First-principles data

Zr2Ni2Zn3 (C2/m) | DFT-r2SCAN | average Bader volume per Zr atom 14.8 Å^3 | average Bader volume per Ni atom 16.0 Å^3 | average Bader volume per Zn atom 14.9 Å^3